Simulation summary

| Crystal | Space group | System | Method | Result |
|---|---|---|---|---|
| Zn2MgO3 | Cmc21 | - | r²SCAN+rVV10 | bulk modulus B 144 GPa |
| ZrNbC2 | R-3m | compare: elements | PBEsol | DFT energy gap at the PBEsol level 0.00 eV |
| MnBi7Sb24Se48 | Cm | - | r²SCAN+rVV10 | volume per atom 28.3 A^3/atom |
| ZnAg2SiSe4 | I-4 | - | r²SCANh | ΔEf -0.52 eV atom⁻¹ |
| La2Te | R-3m | (10-14) face | r²SCAN+rVV10 | surface energy per unit area 0.67 J/m^2 |
| RuGaO4 | P21/c | - | r2SCAN | weight fraction released as O2 in the first step 3.4 % |
| GaLaBaO4 | P212121 | (103) face | r2SCAN | surface energy per unit area 1.06 J/m^2 |
| ZnCd2S3 | Cmc21 | - | r²SCAN+rVV10 | crystal density 4.66 g/cm^3; formation energy with respect to competing phases 3 meV atom⁻¹; crystal binding energy relative to isolated atoms 3.09 eV atom⁻¹ |
| half-Heusler BiNiY | F-43m | - | r²SCAN+rVV10 | crystal density 8.94 g/cm^3; formation energy with respect to competing phases 4 meV atom⁻¹; crystal binding energy relative to isolated atoms 4.68 eV atom⁻¹ |
| HgAg2GeTe3S | Cm | - | r²SCAN+rVV10 | static relative permittivity εr screening a point charge 16.3 |
| hexagonal NbB2 | - | (11-22) face | LDA | surface energy per unit area 2.53 J/m^2 |
| CdCu2GeTe3S | Cm | - | r2SCAN | minimum site-exchange energy of two unlike atoms 0.27 eV |